First-principles data

Compound; Case; Functional; Remark; Reaction energy from total electronic energies [eV]; Gibbs reaction energy at 200 °C, all gases at 1 bar each [eV]; Gibbs reaction energy at 300 °C, all gases at 1 bar each [eV]; Gibbs reaction energy at 400 °C, all gases at 1 bar each [eV]
reaction Mo(N(CH3)2)4(g) + 2 SiH(CH3)3(g) → Mo(s) + 2 Si(CH3)3(N(CH3)2)(g) + 2 HN(CH3)2(g); -; RPBE//rev-vdW-DF2; this method missed its lab check, putting depositions too far uphill; -2.24; -2.81; -2.97; -3.12
reaction IrCp(CO)2(g) + 15/2 H2(g) → Ir(s) + 2 CO(g) + 5 CH4(g); -; optB88-vdW//rev-vdW-DF2; this method missed its lab check, putting depositions too far uphill; -4.86; -3.34; -3.24; -3.11
the reaction 1/2 [RuF5]2(g) + 5/4 SiH4(g) → Ru(s) + 5/4 SiF4(g) + 5/2 H2(g); -; optB88-vdW//rev-vdW-DF2; this method missed its lab check, putting depositions too far uphill; -9.75; -10.87; -11.09; -11.30
reaction Rh(cod)Cp(g) + 69/4 O2(g) → Rh(s) + 13 CO2(g) + 17/2 H2O(g); cod: 1,5-cyclooctadiene; rev-vdW-DF2; this method missed its lab check, putting depositions too far uphill; -71.82; -73.50; -73.93; -74.38